Simulation summary

GGA-PBE run on AgGeCl₃ (R-3, No. 148) finished: net magnetization = 0.00 Bohr magnetons per atom
r2SCAN+rVV10 run on YThTe₄Cl (I4mm, No. 107) finished: net magnetization = 0.00 Bohr magnetons per atom
r²SCAN run on KNa₂BN₂ (I4/mmm, No. 139) finished: net magnetization = 0.00 Bohr magnetons per atom
rev-vdW-DF2 run on BaSnF₄ (P4/nmm, No. 129) finished: net magnetization = 0.00 Bohr magnetons per atom
r²SCAN run on NaCu₂O₃ (Pmmn, No. 59) finished: net magnetization = 0.00 Bohr magnetons per atom
r²SCAN run on SrAu₂GaSi (P4/nmm, No. 129) finished: net magnetization = 0.00 Bohr magnetons per atom
r2SCAN+D4 run on Li₅CuI₃Br₃ (Cm, No. 8) finished: net magnetization = 0.00 Bohr magnetons per atom
r2SCAN+rVV10 run on BeAl₂Te₄ (I-4, No. 82) finished: net magnetization = 0.00 Bohr magnetons per atom
r²SCAN run on NiAs-type PtSn (P63/mmc) finished: net magnetization = 0.00 Bohr magnetons per atom
r2SCAN+rVV10 run on brannerite-type ZnV₂O₆ (C2/m, No. 12) finished: net magnetization = 0.00 Bohr magnetons per atom
r2SCAN+rVV10 run on Pb₂OF₂ (C2/c, No. 15) finished: net magnetization = 0.00 Bohr magnetons per atom
r2SCAN+rVV10 run on RbMgSb (P6₃/mmc, No. 194) finished: net magnetization = 0.00 Bohr magnetons per atom
r²SCAN run on TmCuO3 (R3c) (remark: 4f moments left out) finished: net magnetization = 0.00 Bohr magnetons per atom
r²SCAN run on α-BiF₃ finished: net magnetization = 0.00 Bohr magnetons per atom
r²SCAN run on ordered In₀.₅Al₀.₅N (Pmc2₁, No. 26) finished: net magnetization = 0.00 Bohr magnetons per atom
GGA-PBEsol run on BaTl₅ (P6/mmm, No. 191) finished: net magnetization = 0.00 Bohr magnetons per atom